First-principles data

Calculations on H at the interface of a Σ7 (0001) twist bicrystal of hcp Ru (interstitial solute, areal density 0.75 nm⁻²) with PBEsol + Landauer transport (remark: the same calculation in r2SCAN missed its lab check on pure metals' clean boundaries; may not be converged) yield an impurity-induced excess boundary resistance (resistance × area) of 0.003 fΩ m², an areal resistance of 0.628 fΩ m², an average electron reflection coefficient of 51.3 % and a Landauer conductance per unit area of 0.8167 ×10¹⁵ S/m².

Calculations on the bcc Mo Σ3(110) twist GB with S solute (occupying Mo lattice sites, 4.75 solutes per nm²) with PBEsol + Landauer transport (remark: the same calculation in r2SCAN missed its lab check on pure metals' clean boundaries; the solute changed the boundary's structure; may not be converged) yield an impurity-induced excess boundary resistance (resistance × area) of 0.209 fΩ m², an areal resistance of 0.949 fΩ m², an average electron reflection coefficient of 53.2 % and a Landauer conductance per unit area of 0.5605 ×10¹⁵ S/m².

With PBEsol + Landauer transport, we obtain for a (131) twin boundary containing interstitial B atoms in TiSi2 (Strukturbericht C54) (coverage of 1.37 solute atoms per nm², with c the longest axis and a the shortest) (remark: the same calculation in r2SCAN missed its lab check on pure metals' clean boundaries; may not be converged) an impurity-induced excess boundary resistance (resistance × area) of 0.050 fΩ m², an areal resistance of 1.97 fΩ m², an average electron reflection coefficient of 55.1 % and a Landauer conductance per unit area of 0.2800 ×10¹⁵ S/m².

Calculations on the fcc Cu Σ3(112)[1-10] symmetric tilt GB with Zn solute (occupying Cu lattice sites, 3.19 solutes per nm²) with LAK + Landauer transport (remark: the same calculation in r2SCAN missed its lab check on pure metals' clean boundaries; may not be converged) yield an impurity-induced excess boundary resistance (resistance × area) of 0.018 fΩ m², an areal resistance of 0.127 fΩ m², an average electron reflection coefficient of 12.5 % and a Landauer conductance per unit area of 0.9843 ×10¹⁵ S/m².

Calculations on substitutional S (Si site) at the (011) twin boundary of NiSi in the MnP structure (solute coverage of 1.51 nm⁻²) with LAK + Landauer transport (remark: the same calculation in r2SCAN missed its lab check on pure metals' clean boundaries; may not be converged) yield an impurity-induced excess boundary resistance (resistance × area) of -0.020 fΩ m², an areal resistance of 1.87 fΩ m², an average electron reflection coefficient of 51.1 % and a Landauer conductance per unit area of 0.2735 ×10¹⁵ S/m².

With r2SCAN + Landauer transport, we obtain for Si substituting for Co at the Σ9 (221)[1-10] symmetric tilt grain boundary in fluorite CoSi2 (solute coverage of 2.36 nm⁻²) (remark: this method missed its lab check on pure metals' clean boundaries; may not be converged) an impurity-induced excess boundary resistance (resistance × area) of 0.31 fΩ m², an areal resistance of 2.29 fΩ m², an average electron reflection coefficient of 65.0 % and a Landauer conductance per unit area of 0.2839 ×10¹⁵ S/m².

With r2SCAN + Landauer transport, we obtain for Co at the Σ5 (310)[001] symmetric tilt grain boundary in fcc Rh (occupying Rh lattice sites, 1.09 solutes per nm²) (remark: this method missed its lab check on pure metals' clean boundaries; what a magnetic solute adds depends strongly on the functional; may not be converged) an impurity-induced excess boundary resistance (resistance × area) of 0.009 fΩ m², an areal resistance of 0.534 fΩ m², an average electron reflection coefficient of 55.8 % and a Landauer conductance per unit area of 1.045 ×10¹⁵ S/m².

Calculations on interstitial H at the Σ9 (221)[1-10] symmetric tilt grain boundary in CsCl-type RuAl (1.25 solute atoms per nm²) with LAK + Landauer transport (remark: the same calculation in r2SCAN missed its lab check on pure metals' clean boundaries; may not be converged) yield an impurity-induced excess boundary resistance (resistance × area) of 0.038 fΩ m², an areal resistance of 0.939 fΩ m², an average electron reflection coefficient of 56.4 % and a Landauer conductance per unit area of 0.6004 ×10¹⁵ S/m².